Calculated properties

formula & system & functional & remark & result \\
\hline
amorphous indium-zinc oxide (1:5 In:Zn) & O atom (neighbours Zn at 1.97 Å (which has 3 O), Zn at 1.97 Å (4 O), Zn at 1.98 Å (4 O), In at 2.13 Å (5 O); 3.66 Å from the defect) at an O vacancy holding one H (charge +1; as H on metal; the missing O was bonded to 1 In and 3 Zn; nearest metals Zn at 1.9 Å, Zn at 2.0 Å, In at 2.4 Å, Zn at 2.8 Å and Zn at 3.1 Å) & r2SCAN & such values missed their lab check; a learned potential made the glass & oxygen-17 quadrupolar coupling C_Q -2.96 MHz; quadrupolar asymmetry parameter η_Q 0.43 \\
amorphous InGaZnO4 with a low mass density of 5.53 g cm⁻³ & O atom (bonded to 2 In and 2 Ga; 2.80 Å from the defect) at an O vacancy holding two H (charge 0; as two H on metals; the missing O was bonded to 2 In and 1 Zn; nearest metals In at 2.0 Å, Zn at 2.1 Å, In at 2.1 Å, Zn at 3.6 Å and Zn at 3.6 Å) & LAK on r2SCAN geometries & such values missed their lab check; a learned potential made the glass & oxygen-17 quadrupolar coupling C_Q -1.94 MHz \\
a-InGaZnO (In:Ga:Zn = 2:1:1) & O atom (bonded to 3 In at 2.01 to 2.12 Å), quenched structure 1, no defects & r2SCAN with semicore states & such values missed their lab check; a learned potential made the glass & oxygen-17 quadrupolar coupling C_Q 4.99 MHz \\
amorphous indium-gallium oxide (3:1 In:Ga) & O atom (bonded to 2 In and 1 Ga; 3.65 Å from the defect) at an O vacancy holding one H (charge +1; as H on metal; the missing O was bonded to 3 In and 1 Ga; nearest metals Ga at 1.7 Å, In at 2.2 Å, In at 2.5 Å, Ga at 3.3 Å and In at 3.4 Å) & LAK on r2SCAN geometries & such values missed their lab check; a learned potential made the glass & oxygen-17 quadrupolar coupling C_Q 4.27 MHz \\
amorphous Ga-Zn oxide (Ga:Zn = 2:1) & O atom (bonded to 3 Ga; 2.86 Å from the defect) at an O vacancy holding one H (charge -1; as H on metal; the missing O was bonded to 3 Ga; nearest metals Ga at 1.4 Å, Ga at 1.6 Å, Ga at 2.2 Å, Ga at 3.4 Å and Zn at 3.4 Å) & r2SCAN & such values missed their lab check; a learned potential made the glass; metals trap two of the electrons, and in HSE06 such forms are almost never as stable as charge +1 & oxygen-17 quadrupolar coupling C_Q 5.47 MHz; quadrupolar asymmetry parameter η_Q 0.84 \\
amorphous gallium-zinc oxide (1:1 Ga:Zn) & O atom (bonded to 2 Ga and 1 Zn; 3.79 Å from the defect) at interstitial H (charge -1; as a hydroxyl; nearest metals Ga at 2.4 Å, Zn at 2.4 Å, Ga at 2.7 Å, Ga at 2.8 Å and Ga at 2.8 Å) & HSE06 on r2SCAN geometries & such values missed their lab check; a learned potential made the glass; metals trap two of the electrons, and in HSE06 such forms are almost never as stable as charge +1; includes a lasting rearrangement of the glass & oxygen-17 quadrupolar coupling C_Q 5.67 MHz \\
amorphous gallium-zinc oxide (5:1 Ga:Zn) & O atom (of a hydroxyl; neighbours Ga at 1.88 Å (which has 5 O), Zn at 2.20 Å (5 O); H at 0.964 Å; 0.96 Å from the defect) at interstitial H (charge -1; as a hydroxyl; nearest metals Ga at 2.6 Å, Zn at 2.7 Å, Ga at 3.1 Å, Ga at 3.2 Å and Ga at 3.3 Å) & r2SCAN & such values missed their lab check; a learned potential made the glass; metals trap two of the electrons, and in HSE06 such forms are almost never as stable as charge +1; includes a lasting rearrangement of the glass & oxygen-17 quadrupolar coupling C_Q -6.98 MHz; quadrupolar asymmetry parameter η_Q 0.35 \\
amorphous In-Ga-Zn oxide (In:Ga:Zn = 4:2:3) & O atom (bonded to 2 In, 1 Ga and 1 Zn at 1.88 to 2.21 Å), defect-free, quenched sample 4 & r2SCAN with semicore states & such values missed their lab check; a learned potential made the glass & oxygen-17 quadrupolar coupling C_Q -1.63 MHz \\
amorphous In-Ga-Zn oxide (In:Ga:Zn = 1:3:6) & O atom (bonded to 2 Ga; 3.77 Å from the defect) at an O vacancy holding one H (charge +1; as H on metal; the missing O was bonded to 2 Ga and 1 Zn; nearest metals Ga at 1.8 Å, Zn at 2.3 Å, Ga at 2.3 Å, Zn at 3.1 Å and Ga at 3.1 Å) & r2SCAN & such values missed their lab check; a learned potential made the glass; the sign means little, as η is near 1 & oxygen-17 quadrupolar coupling C_Q 5.22 MHz; quadrupolar asymmetry parameter η_Q 1 \\
a-InGaZnO (In:Ga:Zn = 2:1:2) & O atom (bonded to 2 In, 1 Ga and 1 Zn; to 1 In, 1 Ga and 1 Zn without the defect; 3.12 Å from the defect) at an O vacancy (charge +2; the missing O was bonded to 2 In and 2 Zn; nearest metals Zn at 1.8 Å, In at 2.3 Å, Zn at 2.9 Å, In at 2.9 Å and Zn at 3.2 Å) & r2SCAN & such values missed their lab check; a learned potential made the glass & oxygen-17 quadrupolar coupling C_Q 2.41 MHz; quadrupolar asymmetry parameter η_Q 0.27 \\
amorphous gallium-zinc oxide (1:5 Ga:Zn) & O atom (bonded to 2 Ga and 1 Zn; 3.38 Å from the defect) at an O vacancy holding one H (charge +1; as H on metal; the missing O was bonded to 1 Ga and 3 Zn; nearest metals Zn at 1.5 Å, Zn at 2.1 Å, Zn at 2.1 Å, Ga at 2.4 Å and Zn at 3.4 Å) & r2SCAN & such values missed their lab check; a learned potential made the glass & oxygen-17 quadrupolar coupling C_Q 4.04 MHz; quadrupolar asymmetry parameter η_Q 0.28 \\
amorphous In-Ga-Zn oxide (In:Ga:Zn = 5:1:3) & O atom (bonded to 2 In and 1 Ga at 1.90 to 2.14 Å), defect-free, quenched sample 3 & LAK on r2SCAN geometries & such values missed their lab check; a learned potential made the glass & oxygen-17 quadrupolar coupling C_Q -3.71 MHz \\
amorphous In-Ga-Zn oxide (In:Ga:Zn = 4:1:1) & O atom (bonded to 3 In; 3.26 Å from the defect) at an O vacancy holding one H (charge +1; as H on metal; the missing O was bonded to 3 In and 1 Zn; nearest metals In at 2.0 Å, In at 2.2 Å, Zn at 2.3 Å, In at 2.4 Å and Zn at 3.2 Å) & r2SCAN & such values missed their lab check; a learned potential made the glass & oxygen-17 quadrupolar coupling C_Q 6.19 MHz; quadrupolar asymmetry parameter η_Q 0.58 \\
amorphous indium-zinc oxide (1:3 In:Zn) & O atom (bonded to 1 In and 3 Zn; 3.73 Å from the defect) at an O vacancy holding two H (charge 0; as two H on metals; the missing O was bonded to 3 In and 1 Zn; nearest metals In at 2.1 Å, Zn at 2.1 Å, In at 2.2 Å, In at 2.6 Å and Zn at 2.9 Å) & LAK on r2SCAN geometries & such values missed their lab check; a learned potential made the glass & oxygen-17 quadrupolar coupling C_Q -3.13 MHz \\
a-InGaZnO (In:Ga:Zn = 1:2:1) & O atom (bonded to 1 Ga and 2 Zn; 2.76 Å from the defect) at interstitial H (charge -1; as a hydroxyl; nearest metals Zn at 2.3 Å, Ga at 2.4 Å, Zn at 2.9 Å, In at 2.9 Å and Ga at 3.0 Å) & LAK on r2SCAN geometries & such values missed their lab check; a learned potential made the glass; metals trap two of the electrons, and in HSE06 such forms are almost never as stable as charge +1; includes a lasting rearrangement of the glass & oxygen-17 quadrupolar coupling C_Q 4.10 MHz \\
amorphous In-Zn oxide (In:Zn = 2:1) & O atom (bonded to 4 In; 2.60 Å from the defect) at an O vacancy holding one H (charge +1; as H on metal; the missing O was bonded to 3 In and 1 Zn; nearest metals Zn at 2.2 Å, In at 2.2 Å, In at 2.3 Å, In at 2.3 Å and Zn at 3.4 Å) & HSE06 on r2SCAN geometries & such values missed their lab check; a learned potential made the glass & oxygen-17 quadrupolar coupling C_Q 3.49 MHz \\
amorphous In2O3 & O atom (bonded to 3 In; 3.83 Å from the defect) (the higher in coupling of 2 such) at an O vacancy (charge +2; the missing O was bonded to 3 In; nearest metals In at 2.4 Å, In at 2.6 Å, In at 2.8 Å, In at 3.8 Å and In at 3.9 Å) & r2SCAN & such values missed their lab check; a learned potential made the glass & oxygen-17 quadrupolar coupling C_Q 5.45 MHz; quadrupolar asymmetry parameter η_Q 0.32 \\
a-InGaZnO (In:Ga:Zn = 1:3:2) & O atom (bonded to 1 In and 2 Ga at 1.86 to 2.15 Å), quenched structure 1, no defects & r2SCAN with semicore states & such values missed their lab check; a learned potential made the glass & oxygen-17 quadrupolar coupling C_Q 5.81 MHz \\
a-InGaZnO (In:Ga:Zn = 3:1:1) & O atom (bonded to 3 In and 1 Ga; 3.09 Å from the defect) at an O vacancy holding one H (charge +1; as H on metal; the missing O was bonded to 3 In; nearest metals In at 2.1 Å, In at 2.1 Å, In at 2.1 Å, Ga at 3.5 Å and In at 3.8 Å) & HSE06 on r2SCAN geometries & such values missed their lab check; a learned potential made the glass & oxygen-17 quadrupolar coupling C_Q -2.09 MHz \\
a-InGaZnO (In:Ga:Zn = 3:1:2) & O atom (bonded to 2 In, 1 Ga and 1 Zn; 2.67 Å from the defect) at interstitial H (charge -1; as H on metal; nearest metals Zn at 1.7 Å, Zn at 1.7 Å, In at 3.0 Å, In at 3.2 Å and Ga at 3.3 Å) & LAK on r2SCAN geometries & such values missed their lab check; a learned potential made the glass; the structure isn't a minimum in HSE06; usually not the lowest form at this charge; includes a lasting rearrangement of the glass & oxygen-17 quadrupolar coupling C_Q 3.38 MHz \\
amorphous indium-zinc oxide (1:1 In:Zn) & O atom (bonded to 2 In and 1 Zn; 2.77 Å from the defect) at an O vacancy holding two H (charge +2; as one H on metal and a hydroxyl; the missing O was bonded to 4 In; nearest metals In at 2.0 Å, In at 2.1 Å, In at 2.4 Å, In at 2.6 Å and In at 3.5 Å) & HSE06 on r2SCAN geometries & such values missed their lab check; a learned potential made the glass & oxygen-17 quadrupolar coupling C_Q 5.07 MHz \\
a-InGaZnO (In:Ga:Zn = 1:4:1) & O atom (bonded to 3 Ga and 1 Zn at 1.93 to 2.10 Å), quenched structure 2, no defects & LAK on r2SCAN geometries & such values missed their lab check; a learned potential made the glass & oxygen-17 quadrupolar coupling C_Q 2.52 MHz \\
amorphous In-Ga-Zn oxide (In:Ga:Zn = 1:1:2) & O atom (bonded to 1 Ga and 3 Zn; 3.52 Å from the defect) at an O vacancy (charge +2; the missing O was bonded to 1 In, 1 Ga and 2 Zn; nearest metals Zn at 1.8 Å, In at 2.3 Å, Zn at 2.5 Å, Zn at 3.0 Å and Ga at 3.1 Å) & HSE06 on r2SCAN geometries & such values missed their lab check; a learned potential made the glass; includes a lasting rearrangement of the glass & oxygen-17 quadrupolar coupling C_Q -2.77 MHz \\
amorphous In-Ga-Zn oxide (In:Ga:Zn = 3:2:1) & O atom (bonded to 3 In and 1 Ga; 3.24 Å from the defect) at an O vacancy holding one H (charge -1; as H on metal; the missing O was bonded to 3 In and 1 Ga; nearest metals Ga at 1.6 Å, In at 1.7 Å, In at 2.3 Å, In at 2.5 Å and Ga at 3.7 Å) & HSE06 on r2SCAN geometries & such values missed their lab check; a learned potential made the glass; it may ionize in a larger cell; metals trap two of the electrons, and in HSE06 such forms are almost never as stable as charge +1 & oxygen-17 quadrupolar coupling C_Q -2.14 MHz \\